DFT results

r²SCAN+rVV10 run on OsIr2(101) slab (Immm, No. 71) finished: surface energy = 3.19 J/m^2
DFT-r2SCAN run on KBaScWO6(111) slab (P4_2/mmc, No. 131) finished: surface energy = 1.25 J/m^2
DFT-r2SCAN run on Ba2Sc8Co3Ir5 (I4/mmm), (001) surface finished: surface energy = 0.18 J/m^2
DFT-r2SCAN run on Ba2Th3Sn3C(10-10) slab (P6_3/mcm, No. 193) finished: surface energy = 0.68 J/m^2